* amorphous Ga-Zn oxide (Ga:Zn = 2:1), Ga atom (bonded to 4 O; 3.80 Å from the defect) at an O vacancy (charge 0; the missing O was bonded to 2 Ga and 1 Zn; nearest metals Ga at 1.4 Å, Ga at 1.7 Å, Zn at 2.1 Å, Ga at 3.5 Å and Ga at 3.8 Å): DFT-r2SCAN (remark: not checked against measurements; a learned potential made the glass; with the core hole its sign may differ) initial-state Ga 1s binding-energy shift (relative to its element's mean in the defect-free film) -0.11 eV, initial-state Ga 1s binding-energy shift (relative to the same atom without the defect) -0.08 eV